[GGA-PBE] AgCo in P3m1, #156: net spin moment = 0.84 Bohr magnetons per atom
[revPBE] AlAs4Ga2In in Cm, #8 (remark: doubtful: it includes the strain energy of another functional's geometry): formation energy = -0.34 eV atom⁻¹